Computed values

crystal, space group, functional, cell volume per atom [Å³ per atom]
ordered Sc2Se2.5S0.5, No. 43, PET-MAD-S 1.6 (machine-learned potential), 23.7